Simulation summary

the reaction Ni(acac)* → Ni* + acac* on Al/Ni-terminated NiAl(110) precovered with 12.8 Al per nm² (0.94 nm² cell, acac: acetylacetonate) was studied in RPBE//rev-vdW-DF2 (remark: an adsorbed state may be short-lived), where its reaction barrier measured from the adsorbed reactant equals 0.07 eV. Within PBE0-D3(BJ)//ωB97X-D3(BJ), the gas-phase DEA reaction CuFCl + e⁻ → CuCl + F⁻ (remark: not checked against measurements) is found to have a thermochemical threshold Eth(0 K) of 0.12 eV. F adlayer on IrSi(011) with Si termination, indexed with b < a < c (lateral cell area: 1.57 nm²) was studied in RPBE//rev-vdW-DF2 (remark: not checked against measurements), where its adsorbate formation energy averaged over the layer, 0.6 nm⁻², with the chemical potential set by F₂(g) equals -4.12 eV, its adsorbate formation energy averaged over the layer, 2.5 nm⁻², with the chemical potential set by F₂(g) equals -4.11 eV and its adsorbate formation energy averaged over the layer, 5.1 nm⁻², with the chemical potential set by F₂(g) equals -4.05 eV. Within r²SCAN with HSE06 band edges, a zirconium atom occupying an yttrium lattice site (Zr_Y) in YAG (yttrium aluminium garnet) (Ia3̄d, cubic) (remark: less sure for a partly filled d or f shell; a charge may not be stable; the carriers may be the host's own; the host's gap may be too narrow; this method missed its lab check) is found to have a trap level Et − Ev (0/-) of 6.16 eV and a trap depth Ec − Et (0/-) of 0.10 eV. F interstitial in low-density amorphous InGaZnO₄ (5.24 g/cm³) (fluoride site at q = -1, F–In bond lengths 2.27, 2.29 and 2.32 Å, EF at the CBM, referenced to ½F₂) was studied in DD-PBE0 (remark: a learned potential made the glass; not checked against measurements; one site in one model), where its formation energy in charge state -1 equals -3.81 eV. Within rev-vdW-DF2//r²SCAN+rVV10, the etch step F(g) → F (on its neighbour Si), with the surface's Si-Si parted (the first reaction of F• near the Ge-Si back bond of (*Si)2GeF2; once the site has reacted with 1 F2; Ge in place of the reacting Si atom) on Si(100)-(2×1) passivated with one F per dimer atom (two per dimer) (A = 1.18 nm² per surface cell) (remark: not checked against measurements) is found to have a reaction energy from the separated reactants to the product of -3.42 eV. The reaction O-H* + Ru(EtCp)2 → O-Ru(EtCp)* + EtCpH (Ru(EtCp)2 = bis(ethylcyclopentadienyl)ruthenium) at a full inhibitor layer of 2,2,6,6-tetramethyl-3,5-heptanedione (enol) (bound by Hthd + OH* → C11H19O2* + H2O; 1.4 per nm²) on amorphous SiO2 with 4.1 OH per nm² (1.45 nm² cell, gas at 10 Pa) was studied in transition-state theory on rev-vdW-DF2//r²SCAN+rVV10 (remark: not checked against measurements; one patch of a glass that a learned potential made; the reference layer relaxed to a lower form; the slab has a lower form; with estimated vibrations), where its log10 of the site-normalized net reaction rate in s⁻¹ at 150 °C, with competing channels neglected equals -34.3, its log10 of the site-normalized net reaction rate in s⁻¹ at 250 °C, with competing channels neglected equals -27.7 and its log10 of the site-normalized net reaction rate in s⁻¹ at 350 °C, with competing channels neglected equals -23.5. Within CCSD(T)//PBE0-D3(BJ), the gas-phase reaction Rh(EtCp)(CO)2 + H2 → RhH(CO)2 + EtCpH (remark: not checked against measurements) is found to have a reaction enthalpy change, ΔH_rxn (298 K) of 192.2 kJ/mol. an isolated pair of neutral K and Lu atoms (lowest electronic state found, relative to the separate atoms) was studied in scalar-relativistic MP2 (remark: not checked against measurements), where its interatomic potential energy U(r) at r = 0.45 Å equals 2508.7 eV, its interatomic potential energy U(r) at r = 0.5 Å equals 1786.1 eV, its interatomic potential energy U(r) at r = 0.6 Å equals 971.8 eV, its interatomic potential energy U(r) at r = 0.7 Å equals 571.3 eV, its interatomic potential energy U(r) at r = 0.8 Å equals 346.9 eV and its interatomic potential energy U(r) at r = 0.9 Å equals 214.6 eV. Within r²SCAN, an O atom (bonded to 2 Ga and 1 Zn; 3.25 Å from the defect) at interstitial H (charge -1; as a hydroxyl; nearest metals Ga at 2.4 Å, Ga at 2.5 Å, Zn at 2.6 Å, Zn at 2.7 Å and In at 2.8 Å) in In-Ga-Zn oxide (amorphous, 1:3:2 metal atomic ratio) (remark: such values missed their lab check; a learned potential made the glass; metals trap two of the electrons, and in HSE06 such forms are almost never as stable as charge +1) is found to have a ¹⁷O quadrupole coupling constant (C_Q) of 5.45 MHz and an asymmetry ηQ of the quadrupole coupling tensor of 0.35. the gas-phase dissociative electron attachment e⁻ + GeMe(CF3) → Ge(CF3) + CH3⁻ was studied in r²SCAN-D4//ωB97X-D3(BJ) (remark: not checked against measurements), where its thermochemical threshold Eth(0 K) equals 2.78 eV. a free-standing (1̄01) slab of monoclinic (P21/c) HfO₂ with 8 cation layers (bare slab subjected to a biaxial strain of +3%) was studied in r²SCAN+rVV10 (remark: the same calculation in HSE06 missed its lab check; the k-mesh can miss a band edge), where its ionization energy from the bulk VBM averaged over both surfaces equals 6.57 eV. Within CCSD(T) with measured sublimation enthalpies, the reaction Rh(Me-amd)(CO)2(g) → Rh(s) + CH3NC(CH3)NCH2(g) + 2 CO(g) + 1/2 H2(g) (Me-amd: N,N'-dimethylacetamidinate) is found to have a reaction enthalpy at 298 K of 1.55 eV. Within r²SCAN, chlorine interstitial (Cl_i) in a-In-Ga-Zn-O with In:Ga:Zn = 5:1:6 (charge -1, as a chloride ion, with Cl bonded to Zn at 2.32 Å, In at 2.52 Å, Zn at 2.60 Å, Zn at 2.79 Å) (remark: a learned potential made the glass) is found to have an ω_max of the defect (harmonic, host fixed) of 278 cm⁻¹ and a Bader partial charge on that chlorine of -0.67 e. a single H atom adsorbed on Ni(100) was studied in transition-state theory on r²SCAN+rVV10 with RPBE's prefactor (remark: this method missed its lab check on barriers), where its adatom hop rate per path along the easy diffusion direction at 25 °C equals 5.7e+10 s⁻¹. Y5Ni2Bi (I4/mcm) (r2SCAN structure) was studied in r²SCAN + Boltzmann transport with a constant mean free path (remark: not checked against measurements), where its orbital contribution to the transverse MR ratio (3-axis avg., B·λ = 100 T·nm) equals 5.9 %, its orbital contribution to the transverse MR ratio (3-axis avg., B·λ = 1000 T·nm) equals 120 %, its orbital LMR at B × MFP = 100 T nm (mean of three axes) equals 3.1 % and its orbital LMR at B × MFP = 1000 T nm (mean of three axes) equals 36 %. Within rev-vdW-DF2, *CH₂ → *CH + *H on RuAl(100) (Al-terminated) (remark: not checked against measurements) is found to have a reaction energy for separately adsorbed reactants and products of 0.54 eV. the gas-phase reaction WCl5 → WCl4 + Cl was studied in PBE0-D3(BJ) (remark: spin-orbit coupling is treated only roughly), where its bond strength as the dissociation enthalpy at T = 298 K equals 268.1 kJ/mol and its reaction entropy at 298 K and 1 bar equals 138 J/(mol K). Within HSE06//r²SCAN+rVV10, hydroxylated rutile SnO2(110), with 4.7 terminal OH and 4.7 bridging OH per nm², after adsorbing 4.7 HF per nm² (A = 1.29 nm² per surface cell) (remark: sensitive to the slab's thickness) is found to have a HOMO level of the slab's upper half relative to vacuum of -8.29 eV and a local LUMO energy in the slab's upper half (vacuum level as zero) of -4.89 eV. an anatase cell of 8 TiO₂ units with 1 of its titanium atoms replaced by germanium (space group P4̄2m, zero stress, ideal anatase axes with a ≤ b) was studied in LDA (remark: the same calculation in r2SCAN+rVV10 missed its lab check), where its soft-mode frequency along the a axis equals 258 cm⁻¹, its soft-mode wavenumber along b equals 258 cm⁻¹, its soft TO mode frequency for E ∥ c equals 353 cm⁻¹, its soft-mode fraction of the ionic dielectric constant along a equals 0.43, its soft-mode fraction of the ionic dielectric constant along b equals 0.43 and its ratio of the soft-mode dielectric strength to the ionic permittivity along c equals 0.51. Within ωB97M-V//ωB97X-D3(BJ), gaseous Si(NCO) (name: (isocyanato)silicon) is found to have a Si 3p AO contribution to the excess-electron MO (optimized anion) of 91 % and a root-mean-square (RMS) radius of the orbital occupied by the extra electron in the geometry-optimized anion of 2.1 Å. tBuCOOH adsorbed on amorphous Si3N4 with 4.3 NH2 and 4.3 NH per nm² (associative (non-dissociative) adsorption at 0.86 nm⁻²) was studied in HSE06-D3//r²SCAN+rVV10 (remark: not checked against measurements; one small patch, and a learned potential made the glass; the surface is metastable, as it has a lower form), where its ΔE_ads (negative means binding) equals -1.09 eV. Within HSE06, an O-vacancy defect near the SiO₂–4H-SiC(112̄0) interface (2-coordinated site (all Si) in amorphous SiO₂, 2.2 Å away from interface 2) (remark: one site in one model; one charge is only metastable; this method missed its lab check; includes rebonding) is found to have a vertical +1-to-0 level measured from the valence band maximum of 4H-SiC of 3.15 eV, an ionic relaxation energy in charge state 0 after a vertical transition from charge state +1 of 4.56 eV and a ΔQ = (Σ mi ΔR_i²)^½ between charge states +1 and 0 of 9.4 amu^½ Å. Within r²SCAN-D4/SMD//B3LYP-D4, the aqueous cleavage of the Sn-O bond of Sn(OH)3-OSn(OH)2CH3 (a cluster model of a tin-oxo resist) by H2O2 (keeping its O-O bond) (3 further explicit waters, etchant at 1 mol/L, a path on which the metal first binds the new group) (remark: this method missed its lab check; includes the metal's uptake of water; the metal may hold too few waters; forms with a further bridge, which can be much lower, were left out) is found to have a ΔG of the reactant complex vs. separated reactants (25 °C) of -51.1 kJ/mol, a first transition-state free energy referenced to the reactants at infinite separation (tin–oxygen bond formation, 25 °C) of -14.1 kJ/mol, a ΔG for forming the first intermediate, with the bond unbroken and a new non-water ligand on the metal, from the separate reactants at 25 °C of -53.8 kJ/mol, a ΔG‡ of TS2 (2 H transfers) measured from the separated reactants at 25 °C of -48.8 kJ/mol, a relative Gibbs energy ΔG of INT2 (bond uncleaved, incoming non-water group bound to the metal, 25 °C, separated reactants as zero) of -50.1 kJ/mol and a Gibbs free energy change from the separated reactants to the product complex at 25 °C of -12.1 kJ/mol.